Calculated properties

wurtzite cadmium sulfide, -1% (0001) biaxial strain | GGA-PBEsol | perpendicular strain ε⊥ along the (0001) normal: 0.938 %
Cr2PtSe2Te4 (space group P3m1), -1.5% (0001) biaxial strain | rev-vdW-DF2 | perpendicular strain ε⊥ along the (0001) normal: 1.779 %
ordered In0.5Ga0.5Se0.75Te0.25 (space group P3m1), -3% (0001) biaxial strain | PBE+D3(BJ) | perpendicular strain ε⊥ along the (0001) normal: 2.053 %
Cd2ZnSeTe2 (space group P3m1), +0.75% (0001) biaxial strain | GGA-PBEsol | perpendicular strain ε⊥ along the (0001) normal: -0.584 %
Mo2S3Te (space group P-6m2), +1% biaxial strain in the (0001) plane | PBE+D3(BJ) | perpendicular strain ε⊥ along the (0001) normal: -0.365 %
zirconium carbide (ZrC) (space group P6_3mc), -2% (0001) biaxial strain | GGA-PBEsol | perpendicular strain ε⊥ along the (0001) normal: 3.227 %
AsMn2SbO6 (space group R3m), +1.5% (0001) biaxial strain | GGA-PBE | perpendicular strain ε⊥ along the (0001) normal: -1.096 %
ferrous chloride (FeCl2) (space group R-3m), +1.5% (0001) biaxial strain | rev-vdW-DF2 | perpendicular strain ε⊥ along the (0001) normal: -0.982 %
ordered AlSe0.5S0.5 (space group P3m1), +0.8% (0001) biaxial strain | PBE+D3(BJ) | perpendicular strain ε⊥ along the (0001) normal: -0.447 %
CuPt-ordered InGaP2 (space group R3m), -1% biaxial strain in the (0001) plane | GGA-PBE | perpendicular strain ε⊥ along the (0001) normal: 0.494 %
MoSiC2 (space group P63mc), -1% biaxial strain in the (0001) plane | GGA-PBE | perpendicular strain ε⊥ along the (0001) normal: 0.527 %
Y3Sc2AlN6 (space group P3m1), -1% (0001) biaxial strain | GGA-PBE | perpendicular strain ε⊥ along the (0001) normal: 0.452 %
VSnPtSe6 (space group P3m1), -1% (0001) biaxial strain | rev-vdW-DF2 | perpendicular strain ε⊥ along the (0001) normal: 1.226 %
SnSSe (space group P6_3mc), -0.8% (0001) biaxial strain | PBE+D3(BJ) | perpendicular strain ε⊥ along the (0001) normal: 0.718 %
α-gallium phosphate (space group P3_121), +1% (0001) biaxial strain | GGA-PBE | perpendicular strain ε⊥ along the (0001) normal: -0.504 %
zinc silicon nitride (ZnSiN2) (space group R3m), -1% (0001) biaxial strain | GGA-PBE | perpendicular strain ε⊥ along the (0001) normal: 0.479 %
ordered Sc0.4In0.4Ga0.2N (space group R3m), +1.5% (0001) biaxial strain | LDA | perpendicular strain ε⊥ along the (0001) normal: -0.837 %
LaPd2 (space group P6/mmm), +2% (0001) biaxial strain | GGA-PBEsol | perpendicular strain ε⊥ along the (0001) normal: -2.691 %
MgCu2VO4 (space group P-6m2), -0.5% biaxial strain in the (0001) plane | GGA-PBE (remark: doubtful) | perpendicular strain ε⊥ along the (0001) normal: 0.638 %
Ru9Rh (space group P-6m2), -1.2% biaxial strain in the (0001) plane | r²SCAN | perpendicular strain ε⊥ along the (0001) normal: 0.682 %
ZrRuSi (space group P-62m), -1% (0001) biaxial strain | GGA-PBE | perpendicular strain ε⊥ along the (0001) normal: 1.042 %
Sc2InN3 (space group P-3m1), +1% (0001) biaxial strain | LDA | perpendicular strain ε⊥ along the (0001) normal: -0.556 %
Mo3TaS6Se2 (space group P3m1), -1.5% (0001) biaxial strain | PBE+D3(BJ) | perpendicular strain ε⊥ along the (0001) normal: 0.496 %
lithium thiogallate (LiGaS2) (space group P-3m1), +3% (0001) biaxial strain | GGA-PBEsol | perpendicular strain ε⊥ along the (0001) normal: -1.185 %